BiSbTe₃, sheet by DFT (PBEsol) -> mean 2D Young's modulus 55.16 N/m
WSeTe, sheet by PET-OMAD-S (machine-learned potential) -> mean 2D Young's modulus 104.6 N/m